Simulation summary

r²SCAN predicts that the 21 non-hydroxyl O atoms (those within 4 Å of the defect) at an O vacancy holding two H (charge +2; as one H on metal and a hydroxyl; the missing O was bonded to 3 Ga; nearest metals Ga at 1.8 Å, Ga at 2.1 Å, Ga at 2.1 Å, Ga at 3.1 Å and Ga at 3.6 Å) in amorphous In-Ga-O with In:Ga = 1:5 (remark: not checked against measurements; a learned potential made the glass; without the cell's charged background, about 0.2 eV higher per unit of positive charge) has a mean O 1s ΔBE (initial state, same atoms, defective minus defect-free) of 0.24 eV.
RPBE at r²SCAN's lattice predicts that a zirconium-on-yttrium substitution neighboring an aluminum-on-yttrium substitution in bixbyite Y2O3 (charge +1, C1 symmetry, local vibrational mode: the 2nd highest of 2 found about its light atoms, mostly of atoms other than the defect's Al) (remark: its lab check passed, but had no case like this; the structure may be metastable in r2SCAN) has a harmonic wavenumber ν̃ of 638 cm^-1.
r²SCAN+rVV10 predicts that hexafluoroacetylacetone (enol) adsorbed on hydroxylated monoclinic HfO2(-111), with 2.3 terminal OH, 2.3 bridging OH and 2.3 H2O per nm² (coverage 0.76 per nm², intact) (remark: at best metastable, as a reacted form is lower in r2SCAN+rVV10; a bond of the surface opens) has an E_def,surf of 2.45 eV, an energy cost of distorting the adsorbate from its free geometry to its adsorbed geometry of 2.15 eV, an adsorbate-surface interaction energy E_int at the adsorbed geometry of -5.53 eV and an E_ads,nl (nonlocal dispersion part of the adsorption energy) of -0.73 eV.
PBEsol on HSE06 geometries gives Hf on Al's site next to a vacancy of Al in θ-Al2O3 (space group C2/m) (charge -1, spin 1/2, on the Al site with 4 O at a mean 1.77 Å and the Al site with 6 O at a mean 1.93 Å, about Cs symmetry, nucleus: O with 4 Al at 1.80 to 2.07 Å, 2.62 Å from the atom with the most spin, mean of 2 alike) an isotropic hyperfine interaction with the oxygen-17 nucleus of -4.62 MHz, a uniaxial hyperfine constant b of the oxygen-17 nucleus (A∥ = a + 2b) of -7.41 MHz, an e²qQ/h for ¹⁷O of -0.88 MHz and a net unpaired spin inside the atomic Voronoi polyhedron of 0.043 electrons.